First-principles data

r2SCAN+rVV10 run on KLiAs2 (C2221) finished: volumetric mass density = 3.19 g/cm3, crystal binding energy relative to isolated atoms = 2.75 eV atom⁻¹
r²SCAN run on NaSn2 (P6/mmm) finished: volumetric mass density = 5.52 g/cm3, energy relative to competing phases = 45 meV/atom, crystal binding energy relative to isolated atoms = 2.69 eV atom⁻¹, electronic density of states at the Fermi level N(EF) = 0.33 per eV per atom
r²SCAN run on VCrP (Pnma) finished: volumetric mass density = 6.02 g/cm3, energy relative to competing phases = 18 meV/atom, crystal binding energy relative to isolated atoms = 4.48 eV atom⁻¹, electronic density of states at the Fermi level N(EF) = 0.78 per eV per atom
GGA-PBEsol run on CaZn2Ge2 (I4/mmm) finished: volumetric mass density = 5.57 g/cm3, electronic density of states at the Fermi level N(EF) = 0.31 per eV per atom
r²SCAN run on YPt2B (P6222) finished: volumetric mass density = 12.50 g/cm3, energy relative to competing phases = -83 meV/atom, crystal binding energy relative to isolated atoms = 6.52 eV atom⁻¹, electronic density of states at the Fermi level N(EF) = 0.20 per eV per atom
r2SCAN+rVV10 run on Si3H6S (P1) finished: volumetric mass density = 1.33 g/cm3, energy relative to competing phases = 51 meV/atom, crystal binding energy relative to isolated atoms = 3.22 eV atom⁻¹
r²SCAN run on MgZnP (P-3m1) finished: volumetric mass density = 3.27 g/cm3, energy relative to competing phases = 194 meV/atom, crystal binding energy relative to isolated atoms = 2.54 eV atom⁻¹
GGA-PBE run on PdAu3Hg2Tl (R-3m) finished: volumetric mass density = 14.40 g/cm3, energy relative to competing phases = 85 meV/atom, crystal binding energy relative to isolated atoms = 2.16 eV atom⁻¹, electronic density of states at the Fermi level N(EF) = 0.41 per eV per atom
vdW-DF3-opt2 run on MgSn3Te4 (I4/mmm) finished: volumetric mass density = 5.99 g/cm3, energy relative to competing phases = 26 meV/atom, electronic density of states at the Fermi level N(EF) = 0.01 per eV per atom
r2SCAN+rVV10 run on Ba3NbSb3O (Pnma) finished: volumetric mass density = 5.09 g/cm3, energy relative to competing phases = 54 meV/atom, crystal binding energy relative to isolated atoms = 4.56 eV atom⁻¹
r²SCAN run on Rh2IrSn (I4/mmm) finished: volumetric mass density = 14.10 g/cm3, crystal binding energy relative to isolated atoms = 5.47 eV atom⁻¹, electronic density of states at the Fermi level N(EF) = 1.199 per eV per atom
r²SCAN run on LiMgPd2 (Fm-3m) finished: volumetric mass density = 7.04 g/cm3, energy relative to competing phases = -14 meV/atom, crystal binding energy relative to isolated atoms = 3.47 eV atom⁻¹, electronic density of states at the Fermi level N(EF) = 0.18 per eV per atom
r2SCAN+rVV10 run on LaCuO3 (Pm-3m) finished: volumetric mass density = 7.41 g/cm3, energy relative to competing phases = 16 meV/atom, crystal binding energy relative to isolated atoms = 5.71 eV atom⁻¹
r²SCAN run on Ta4CoP (P4/mcc) finished: volumetric mass density = 14.58 g/cm3, energy relative to competing phases = 108 meV/atom, crystal binding energy relative to isolated atoms = 7.13 eV atom⁻¹, electronic density of states at the Fermi level N(EF) = 0.49 per eV per atom
r2SCAN+rVV10 run on CuGaGe2P4 (I-4) finished: volumetric mass density = 4.35 g/cm3, energy relative to competing phases = -13 meV/atom, crystal binding energy relative to isolated atoms = 3.93 eV atom⁻¹
r2SCAN+rVV10 run on NaAgIn4Pb (P4/mmm) finished: volumetric mass density = 7.50 g/cm3, energy relative to competing phases = 34 meV/atom, crystal binding energy relative to isolated atoms = 2.66 eV atom⁻¹, electronic density of states at the Fermi level N(EF) = 0.40 per eV per atom
r²SCAN run on Li2TiO3 (Imm2) finished: volumetric mass density = 3.51 g/cm3, energy relative to competing phases = 10 meV/atom [experiment: Li2TiO3 (C2/c): density = 3.42 g/cm³]
r²SCAN run on SrPt4Si4 (I422) finished: volumetric mass density = 9.84 g/cm3, crystal binding energy relative to isolated atoms = 5.52 eV atom⁻¹, electronic density of states at the Fermi level N(EF) = 0.234 per eV per atom
r²SCAN run on TlFe3Te3 (P21/m) finished: volumetric mass density = 7.68 g/cm3, crystal binding energy relative to isolated atoms = 3.30 eV atom⁻¹
GGA-PBEsol run on CdSnSe2 (R-3m) finished: volumetric mass density = 6.63 g/cm3, electronic density of states at the Fermi level N(EF) = 0.08 per eV per atom
r²SCAN run on Zr3Ir (I-42m) finished: volumetric mass density = 9.30 g/cm3, energy relative to competing phases = 1 meV/atom, crystal binding energy relative to isolated atoms = 6.62 eV atom⁻¹, electronic density of states at the Fermi level N(EF) = 1.00 per eV per atom
r²SCAN run on NbZn2 (Fd-3m) finished: volumetric mass density = 8.39 g/cm3, energy relative to competing phases = -28 meV/atom, crystal binding energy relative to isolated atoms = 3.34 eV atom⁻¹, electronic density of states at the Fermi level N(EF) = 0.39 per eV per atom
r2SCAN+rVV10 run on tetragonal CsAuI3 perovskite finished: volumetric mass density = 5.83 g/cm3, energy relative to competing phases = -48 meV/atom, crystal binding energy relative to isolated atoms = 2.61 eV atom⁻¹
r²SCAN run on ScRuTe (F-43m) finished: volumetric mass density = 7.38 g/cm3, energy relative to competing phases = 249 meV/atom, crystal binding energy relative to isolated atoms = 4.90 eV atom⁻¹, electronic density of states at the Fermi level N(EF) = 0.99 per eV per atom
r²SCAN run on GdY(PO4)2 (I-4m2) finished: volumetric mass density = 4.95 g/cm3, energy relative to competing phases = 2 meV/atom, crystal binding energy relative to isolated atoms = 6.41 eV atom⁻¹
r²SCAN run on δ-MoN (P63mc) finished: volumetric mass density = 9.09 g/cm3, crystal binding energy relative to isolated atoms = 5.72 eV atom⁻¹, electronic density of states at the Fermi level N(EF) = 0.34 per eV per atom [experiment: MoN (hexagonal): density = 9.18 g/cm³ (theoretical density)]
r²SCAN run on CsBi4F13 (I-4) finished: volumetric mass density = 7.13 g/cm3, crystal binding energy relative to isolated atoms = 3.85 eV atom⁻¹
r2SCAN+rVV10 run on Sc3AlO (P63/mmc) finished: volumetric mass density = 3.53 g/cm3, energy relative to competing phases = -42 meV/atom, crystal binding energy relative to isolated atoms = 5.44 eV atom⁻¹, electronic density of states at the Fermi level N(EF) = 0.53 per eV per atom
GGA-PBEsol run on LaY2Co2 (R-3m) finished: volumetric mass density = 5.93 g/cm3, electronic density of states at the Fermi level N(EF) = 1.37 per eV per atom
r²SCAN run on Mg2ZnGa2 (P4/mbm) finished: volumetric mass density = 4.57 g/cm3, energy relative to competing phases = 49 meV/atom, crystal binding energy relative to isolated atoms = 2.23 eV atom⁻¹, electronic density of states at the Fermi level N(EF) = 0.28 per eV per atom
r²SCAN run on SrB12H12 (P31c) finished: volumetric mass density = 1.55 g/cm3, energy relative to competing phases = -150 meV/atom, crystal binding energy relative to isolated atoms = 4.55 eV atom⁻¹
GGA-PBEsol run on Ca3AgAl5 (P-3m1) finished: volumetric mass density = 3.23 g/cm3, electronic density of states at the Fermi level N(EF) = 0.47 per eV per atom